Computed values

Task: estimate the HSE06 hybrid DFT result for Si at the Hf site near the interface of orthorhombic Hf$_{0.5}$Zr$_{0.5}$O$_{2}$(100) on a-SiO$_{2}$ (4.5 Å into orthorhombic Hf$_{0.5}$Zr$_{0.5}$O$_{2}$ from interface 1, site bonded to 7 O) (remark: one site in one model; a metastable level; this method missed its lab check).
Answer: thermodynamic transition level ε(-1/-2) relative to the valence band maximum of amorphous SiO$_{2}$ 5.47 eV and conduction band minimum of amorphous SiO$_{2}$ minus the (-1/-2) charge transition level 2.00 eV

Q: What does HSE06 hybrid DFT give for a silicon vacancy near the interface of SiO$_{2}$ with the two polar faces of 4H-SiC in model 4 (4H-SiC(000-1)/SiO$_{2}$, C face, interface 2, 1.3 Å inside the SiC, site coordination 4 C) (remark: one site in one model; the defect moves or rebonds away from this site; includes a wider rearrangement of the stack; not converged with the cell's size; this method missed its lab check)?
A: The thermodynamic transition level ε(+1/-1) relative to the valence band maximum of amorphous SiO$_{2}$ is 4.97 eV and the conduction band minimum of amorphous SiO$_{2}$ minus the (+1/-1) charge transition level is 2.50 eV.

Task: estimate the HSE06 hybrid DFT result for O interstitial near the amorphous HfO$_{2}$/amorphous SiO$_{2}$ interface (6.0 Å from interface 1 in a-HfO$_{2}$, bonded to 2 O for q = +2 and to 3 Hf for q = -2) (remark: one site in one model; this method missed its lab check).
Answer: thermodynamic transition level ε(+1/0) relative to the valence band maximum of amorphous SiO$_{2}$ 2.15 eV and conduction band minimum of amorphous SiO$_{2}$ minus the (+1/0) charge transition level 5.32 eV

Q: What does HSE06+D3(BJ) give for an O vacancy near the interface of amorphous SiO2 on monolayer MoS2 (6.1 Å into the amorphous SiO2 from interface 1, at a site bonded to 2 Si) (remark: one site in one model; a metastable level; this method missed its lab check)?
A: The thermodynamic transition level ε(+1/0) relative to the valence band maximum of amorphous SiO$_{2}$ is 2.82 eV and the conduction band minimum of amorphous SiO$_{2}$ minus the (+1/0) charge transition level is 4.65 eV.